Computed values

HSE06 on r2SCAN geometries predicts that an O atom (bonded to 2 In and 1 Ga; 3.41 Å from the defect) at interstitial H (charge -1; as a hydroxyl; nearest metals In at 2.7 Å, In at 2.8 Å, In at 2.8 Å, Ga at 2.8 Å and Ga at 2.9 Å) in low-density amorphous structure of InGaZnO₄ at 4.75 grams per cubic centimetre (remark: such values missed their lab check; a learned potential made the glass; it may ionize in a larger cell; metals trap two of the electrons, and in HSE06 such forms are almost never as stable as charge +1; includes a lasting rearrangement of the glass; the sign means little, as η is near 1) has a quadrupole coupling C_Q of ¹⁷O of 4.29 MHz. r2SCAN on HSE06 geometries predicts that interstitial N in β-Si3N4 [P63/m] (charge 0, spin 1/2, about Cs symmetry, nucleus: Si with 5 N at 1.74 to 1.83 Å, 1.83 Å from the atom with the most spin) (remark: the isotropic part lacks core polarization) has an isotropic ²⁹Si hyperfine coupling a of 10.1 MHz and an axial ²⁹Si hyperfine coupling b (A∥ = a + 2b) of 0.91 MHz.